| Compound | Symmetry | Case | Method | Machine-learning force field (MLFF) adsorption energy ΔE_ads of C at a geometry relaxed only with the MLFF [eV] | Machine-learning force field (MLFF) adsorption energy ΔE_ads of O at a geometry relaxed only with the MLFF [eV] | ΔE_C* − ΔE_O* (ML potential, geometry relaxed by the same potential and not by DFT) [eV] |
|---|---|---|---|---|---|---|
| ThCr2Si2-type LaCo2Si2 | I4/mmm | (001) surface, slab: large | learned potential, on a structure that it relaxed and DFT didn't | 3.16 | -1.69 | 4.852 |